Formula; System; Functional; Remark; Result
amorphous SiO2 with 4.1 OH per nm²; "surface Si atom (bonded to 3 O, and to O of the adsorbate; 3.4 Å below the adsorbate-free surface's top heavy atom) beside adsorbed atomic O, coverage 0.69 per nm²"; r2SCAN ΔSCF on r2SCAN+rVV10 geometries; "its lab check passed, but had no case like this; one small patch, and a learned potential made the glass; the surface is metastable, as it has a lower form; a bond of the surface opens"; "binding energy Eb of the silicon 2p3/2 level with respect to the vacuum level of the surface without adsorbates (calibrated to one measured line) 108.97 eV; silicon 2p3/2 core-electron binding energy shift (ΔCEBE) from the same level in the substrate 0.11 eV; Si 2p3/2 BE shift from the substrate line (initial-state part only) 0.07 eV; final-state term of ΔEB(Si 2p3/2) relative to the substrate peak 0.04 eV"
bare Ir(111); "Si atom (in CH3Cl2Si; bonded to C and 2 Cl, and to Ir of the surface) of reacted SiMeCl3 (split into CH3Cl2Si (on Ir) and Cl (on Ir)), coverage 0.98 per nm²"; PBEsol ΔSCF on r2SCAN+rVV10 geometries; "its lab check passed, but had no case like this; other products may be lower"; Si 2p3/2 binding energy (referenced to the Fermi level, calibrated to one measured line) 100.69 eV
clean Mo(110) surface; Si atom (bonded to 2 H, and to 3 Mo of the surface) of intact adsorbed SiH4, coverage 0.89 per nm²; r2SCAN ΔSCF on r2SCAN+rVV10 geometries; "its lab check passed, but had no case like this; partly dissociated, with a bond stretched by over 18%; at best metastable, as a reacted form is lower"; Si 2p3/2 binding energy (referenced to the Fermi level, calibrated to one measured line) 100.09 eV
uncovered (111) face of CoSi2 with a terminal silicon–cobalt–silicon trilayer; "surface Si atom (bonded to H, 3 Co and Si; level with the adsorbate-free surface's top heavy atom) beside reacted H2 (split into 2 × H (on Co and Si)), coverage 0.91 per nm²"; RPBE ΔSCF on r2SCAN+rVV10 geometries; "its lab check passed, but had no case like this; other products may be lower"; "Si 2p3/2 binding energy (referenced to the Fermi level, calibrated to one measured line) 99.01 eV; silicon 2p3/2 core-electron binding energy shift (ΔCEBE) from the same level in the substrate -0.49 eV"
H-terminated Si(100)-(2×1) (one H per dimer atom); "Si atom (in Cl2HSi; bonded to H and 2 Cl, and to Si of the surface) of the adsorbed product of the step Si-H* + SiHCl3 → Si-SiHCl2* + HCl, coverage 0.85 per nm²"; PBEsol ΔSCF on r2SCAN+rVV10 geometries; "its lab check passed, but had no case like this; the product may have lower forms"; "binding energy Eb of the silicon 2p3/2 level with respect to the vacuum level of the surface without adsorbates (calibrated to one measured line) 106.29 eV; silicon 2p3/2 core-electron binding energy shift (ΔCEBE) from the same level in the substrate 2.30 eV"
β-Si3N4(0001) surface with 6.0 NH2 and 6.0 NH groups per nm²; "Si atom (in ClH3NSi; bonded to H, N and Cl, and to N of the surface) of the adsorbed product of the step N-SiHCl2* + NH3 → N-SiHCl(NH2)* + HCl (earlier: SiHCl3 binds at N-H and loses Cl as HCl), coverage 0.67 per nm²"; PBEsol ΔSCF on r2SCAN+rVV10 geometries; "its lab check passed, but had no case like this; the product may have lower forms"; "binding energy Eb of the silicon 2p3/2 level with respect to the vacuum level of the surface without adsorbates (calibrated to one measured line) 105.96 eV; silicon 2p3/2 core-electron binding energy shift (ΔCEBE) from the same level in the substrate 1.41 eV"
clean (010) face of orthorhombic NiSi (Pnma, shortest axis b); "Si atom (in FSi; bonded to F, and to Ni and 2 Si of the surface) of reacted SiF2 (split into FSi (on Ni and Si) and F (on Si)), coverage 0.89 per nm²"; RPBE ΔSCF on r2SCAN+rVV10 geometries; "its lab check passed, but had no case like this; the thin slab distorts; the surface is metastable, as it has a lower form; other products may be lower"; "Si 2p3/2 binding energy (referenced to the Fermi level, calibrated to one measured line) 100.01 eV; silicon 2p3/2 core-electron binding energy shift (ΔCEBE) from the same level in the substrate 0.34 eV"
RuAl(110) (clean surface); Si atom (bonded to 3 H and Cl) of intact adsorbed SiH3Cl, coverage 1.00 per nm²; PBEsol ΔSCF on r2SCAN+rVV10 geometries; "its lab check passed, but had no case like this; at best metastable, as a reacted form is lower"; Si 2p3/2 binding energy (referenced to the Fermi level, calibrated to one measured line) 101.43 eV